{"compound": "m-hafnium(IV) oxide", "system": "Sr-on-Hf substitution neighboring an interstitial H atom, total spin moment of 1 μB in the +2 charge state and 0 μB in the +1 charge state, with a metastable structure in the +1 charge state", "method": "DD-r²SCAN", "generalised configuration coordinate offset ΔQ between the +2 and +1 charge states [amu^½ Å]": 3.51, "largest shift in atomic position between the relaxed +2 and +1 charge states [angstrom]": 0.17}